With r²SCAN with HSE06 band edges, we obtain for a VP4/ZnO(0001) Schottky contact (remark: this method failed its lab check) an electron barrier of -0.20 eV and a hole barrier of 2.69 eV. With r²SCAN+rVV10 with HSE06 band edges, we obtain for PdAs2(110) deposited on MgGeO3(010) (remark: this method failed a lab check: a barrier's change between two metals on one substrate) an electron barrier of 0.85 eV and a hole barrier of 3.74 eV. Calculations on Ti(0001) deposited on Cu2HgSiTe4(001) with r²SCAN+rVV10 with HSE06 band edges (remark: this method failed a lab check: a barrier's change between two metals on one substrate) yield an electron barrier of 0.38 eV and a hole barrier of 0.31 eV. With r²SCAN+rVV10 with HSE06 band edges, we obtain for the CuAu(101)–Ga2O3(0001) (corundum type) interface an electron barrier of 1.93 eV. Calculations on Ga substituting for Si at the TiN(001)/Si(001) interface (1.35×10¹⁴ cm⁻²) with DFT-HSE06 (remark: an idealized interface; the same calculation in r2SCAN failed its lab check) yield an electron barrier of 0.83 eV and a hole barrier of 0.32 eV. With r²SCAN with HSE06 band edges, we obtain for a ZrGe/c-BN(001) Schottky contact (remark: this method failed its lab check) an electron barrier of 3.13 eV and a hole barrier of 2.65 eV. Calculations on a ScGa/AlN(0001) Schottky contact with r²SCAN with HSE06 band edges (remark: this method failed its lab check) yield an electron barrier of 2.57 eV and a hole barrier of 3.04 eV. Calculations on the a-Zr0.8Mg0.2O1.8/GaN heterojunction with r²SCAN with hybrid band edges (remark: a learned potential made the glass; this method failed a lab check: barrier for electrons) yield an electron barrier of 1.621 eV.